Calculated properties

compound  case  method  remark  result
aqueous reaction HF + [B(OH)3(OSiH3)]⁻ → [BF(OH)3]⁻ + SiH3(OH)  1 M undissociated species in pure water, implicit solvent only  r²SCAN-D4/SMD//B3LYP-D4  ωB97M-V favors borates' fluorination far too much, to judge by measurements; the continuum hydrates HF too weakly; continuum solvation is poor at so high a charge  free-energy change ΔG from reactants to products at 25 °C -50.4 kJ mol⁻¹
solution-phase reaction H<sub>2</sub>O + GeHF<sub>2</sub>(SiH<sub>3</sub>) → GeHF<sub>2</sub>(OH) + SiH<sub>4</sub> (solvent: water)  1 M undissociated species in pure water, implicit solvent only  ωB97M-V/C-PCM//B3LYP-D4  checked against only a few measurements  free-energy change ΔG from reactants to products at 25 °C -31.9 kJ mol⁻¹
solution-phase reaction NH<sub>2</sub>OH + SiH<sub>2</sub>(SiH<sub>3</sub>)<sub>2</sub> → SiH<sub>2</sub>(ONH<sub>2</sub>)(SiH<sub>3</sub>) + SiH<sub>4</sub> (solvent: water)  1 M undissociated species in pure water, implicit solvent only  ωB97M-V/SMD//B3LYP-D4  checked against only a few measurements  free-energy change ΔG from reactants to products at 25 °C -64.1 kJ mol⁻¹; electronic energy of reaction -59.9 kJ mol⁻¹
reaction Si(CH<sub>3</sub>)<sub>3</sub>(NHSi(NH<sub>2</sub>)<sub>3</sub>) + H<sub>2</sub>O = Si(CH<sub>3</sub>)<sub>3</sub>(NH<sub>2</sub>) + Si(OH)(NH<sub>2</sub>)<sub>3</sub> (aqueous, as written)  1 M undissociated species in pure water, implicit solvent only  PBE0-D3(BJ)/SMD//B3LYP-D4  checked against only a few measurements  free-energy change ΔG from reactants to products at 25 °C -38.6 kJ mol⁻¹
solution-phase reaction HF + GeF(OH)<sub>2</sub>(OSiH<sub>3</sub>) → SiH<sub>3</sub>(OH) + GeF<sub>2</sub>(OH)<sub>2</sub> (solvent: water)  1 M undissociated species in pure water, implicit solvent only  DLPNO-CCSD(T)/CBS//B3LYP-D4 plus ωB97M-V/SMD solvation  checked against only a few measurements; the continuum hydrates HF too weakly  free-energy change ΔG from reactants to products at 25 °C -12.5 kJ mol⁻¹
solution-phase reaction H<sub>2</sub>O<sub>2</sub> + GeH<sub>2</sub>(GeH<sub>3</sub>)<sub>2</sub> → H<sub>2</sub>O + GeH(OH)(GeH<sub>3</sub>)<sub>2</sub> (solvent: water)  1 M undissociated species in pure water, implicit solvent only  LC-ωPBE-D3(BJ)/SMD//B3LYP-D4  checked against only a few measurements  free-energy change ΔG from reactants to products at 25 °C -351.4 kJ mol⁻¹
solution-phase reaction Si(OH)(CH<sub>3</sub>)<sub>3</sub> + HF → CH<sub>4</sub> + SiF(OH)(CH<sub>3</sub>)<sub>2</sub> (solvent: water)  1 M undissociated species in pure water, implicit solvent only  LC-ωPBE-D3(BJ)/SMD//B3LYP-D4  checked against only a few measurements; the continuum hydrates HF too weakly  free-energy change ΔG from reactants to products at 25 °C -142.8 kJ mol⁻¹
aqueous H<sub>2</sub>O<sub>2</sub> + Mo(O)<sub>2</sub>(OH)(OMo(O)<sub>2</sub>(OH)) reaction that gives Mo(O)<sub>2</sub>(OH)<sub>2</sub> + Mo(O)<sub>2</sub>(OH)(OOH)  1 M undissociated species in pure water, implicit solvent only  LC-ωPBE-D3(BJ)/SMD//B3LYP-D4  checked against only a few measurements  free-energy change ΔG from reactants to products at 25 °C 24.3 kJ mol⁻¹
solution-phase reaction HF + SiF(OH)(OSiH<sub>3</sub>)<sub>2</sub> → SiH<sub>3</sub>(OH) + SiF<sub>2</sub>(OH)(OSiH<sub>3</sub>) (solvent: water)  1 M undissociated species in pure water, implicit solvent only  PBE0-D3(BJ)/SMD//B3LYP-D4  checked against only a few measurements; the continuum hydrates HF too weakly  free-energy change ΔG from reactants to products at 25 °C -20.1 kJ mol⁻¹
solution-phase reaction Si(OH)<sub>2</sub>(CH<sub>3</sub>)(NHSiH<sub>3</sub>) + H<sub>3</sub>PO<sub>4</sub> → Si(OH)<sub>2</sub>(CH<sub>3</sub>)(OP(O)(OH)<sub>2</sub>) + SiH<sub>3</sub>(NH<sub>2</sub>) (solvent: water)  1 M undissociated species in pure water, implicit solvent only  r²SCAN-D4/SMD//B3LYP-D4  checked against only a few measurements  free-energy change ΔG from reactants to products at 25 °C -38.9 kJ mol⁻¹
solution-phase reaction HF + SiF(OH)<sub>2</sub>(NHSiH<sub>3</sub>) → SiH<sub>3</sub>(NH<sub>2</sub>) + SiF<sub>2</sub>(OH)<sub>2</sub> (solvent: water)  1 M undissociated species in pure water, implicit solvent only  LC-ωPBE-D3(BJ)/SMD//B3LYP-D4  checked against only a few measurements; the continuum hydrates HF too weakly  free-energy change ΔG from reactants to products at 25 °C -59.4 kJ mol⁻¹
solution-phase reaction SiH(OH)(CH<sub>3</sub>)(SiH<sub>3</sub>) + H<sub>2</sub>O → Si(OH)<sub>2</sub>(CH<sub>3</sub>)(SiH<sub>3</sub>) + H<sub>2</sub> (solvent: water)  1 M undissociated species in pure water, implicit solvent only  r²SCAN-D4/SMD//B3LYP-D4  checked against only a few measurements  free-energy change ΔG from reactants to products at 25 °C -89.0 kJ mol⁻¹
solution-phase reaction SiF<sub>3</sub>(SnH<sub>3</sub>) + H<sub>2</sub>O<sub>2</sub> → SiF<sub>3</sub>(OSnH<sub>3</sub>) + H<sub>2</sub>O (solvent: water)  1 M undissociated species in pure water, implicit solvent only  LC-ωPBE-D3(BJ)/SMD//B3LYP-D4  checked against only a few measurements  free-energy change ΔG from reactants to products at 25 °C -468.6 kJ mol⁻¹
aqueous H<sub>2</sub>O + SiF<sub>3</sub>(OS(O)<sub>2</sub>(OH)) reaction that gives H<sub>2</sub>SO<sub>4</sub> + SiF<sub>3</sub>(OH)  1 M undissociated species in pure water, implicit solvent only  PBE0-D3(BJ)/SMD//B3LYP-D4  checked against only a few measurements  free-energy change ΔG from reactants to products at 25 °C -49.8 kJ mol⁻¹
aqueous reaction H10N6Si4 (SMILES N1[SiH]2N[SiH]3N[SiH]1N[SiH](N2)N3) + H3PO4 → H13N6O4PSi4 (SMILES N[SiH]1N[SiH]2N[SiH](N1)N[SiH](OP(=O)(O)O)N2)  1 M undissociated species in pure water, implicit solvent only  ωB97M-V/SMD//B3LYP-D4  checked against only a few measurements  free-energy change ΔG from reactants to products at 25 °C -131.1 kJ mol⁻¹; electronic energy of reaction -189.8 kJ mol⁻¹
solution-phase reaction CH<sub>3</sub>C(O)OOH + Si(OH)<sub>3</sub>(GeH<sub>3</sub>) → CH<sub>3</sub>COOH + Si(OH)<sub>3</sub>(OGeH<sub>3</sub>) (solvent: water)  1 M undissociated species in pure water, implicit solvent only  ωB97M-V/SMD//B3LYP-D4  checked against only a few measurements  free-energy change ΔG from reactants to products at 25 °C -473.2 kJ mol⁻¹; electronic energy of reaction -481.9 kJ mol⁻¹